DFT results

| compound | space group | case | theory | remark | ⁶³Cu principal hyperfine coupling constant (smallest in magnitude) [MHz] | principal copper-63 hyperfine component of intermediate magnitude [MHz] | principal value of A(⁶³Cu) with the largest magnitude [MHz] | core-polarization contribution to the isotropic hyperfine coupling constant of ⁶³Cu [MHz] |
|---|---|---|---|---|---|---|---|---|
| α-quartz SiO₂ | No. 154 | Cuᵢ center, charge 0, spin 1/2, about C2 symmetry, nucleus: Cu with 2 O at 2.15 to 2.16 Å and 1 Si at 2.33 Å, part of the defect and with the most spin | HSE06 hybrid DFT | transition-metal guests' couplings missed their lab check; this charge is never the stable one; much of the isotropic part may be the PAW potential's error; the orbital term is left out, and may be large | 3816 | 3819 | 3897 | 26.3 |